First-principles data

We ran DFT (PBEsol) on K4ZrCO6 (space group C2) (on the lattice of K4TiCO6) and found that its electron effective mass m* is 0.59 m0.
When rhombohedral InO₄ScZn (space group R3m, #160) is calculated with r2SCAN meta-GGA, the lattice parameter a is 3.412 Å, the c is 26.45 Å, the crystallographic density Dx is 5.403 g/cm³, the mean NN distance is 2.034 Å, the distance from scandium to the closest atom in its first coordination shell is 1.970 Å and the first-shell Sc bond distance (max.) is 2.139 Å.